Computed values

TPSS predicts that RbHgBr3 [Pm-3m] has a D(E) averaged from about 0.2 eV below to about 0.2 eV above E_F of 0.164 states/eV per atom.
MEAM (force field) gives Pt5Cu [P-62m] a cell volume per atom of 14.7 Å3/atom.
PET-OMat-S (machine-learned potential) predicts that Co3Ga [I4/mmm] has a cell volume per atom of 11.4 Å3/atom.
HSE12s predicts that A15 Nb3Sn [Pm-3n] (-3% biaxial strain in the (110) plane, other dimensions held) (remark: doubtful: the cells may differ in a second way, such as a distortion that only some of them made, so their differences needn't come from the stated change) has a D(E) averaged from about 0.2 eV below to about 0.2 eV above E_F of 0.918 states/eV per atom.
MACE-MPA-0 (machine-learned potential) predicts that LiCdInSe3 [Cm] (+2% biaxial strain in the (010) plane) has a cell volume per atom of 28.7 Å3/atom.
DFT (PBEsol) gives InF3 [R-3c] a calculated energy band gap of 4.19 eV. As measured, InF3 (R-3c) has a band gap of 8.2 eV.
DFT-LDA gives V6AgAu [Pm-3] (remark: doubtful: it includes the strain energy of another functional's geometry) a formation energy per atom of 0.11 eV/atom.
OFR2 gives Ni3Ga [Fm-3m] a formation energy per atom of -0.25 eV/atom.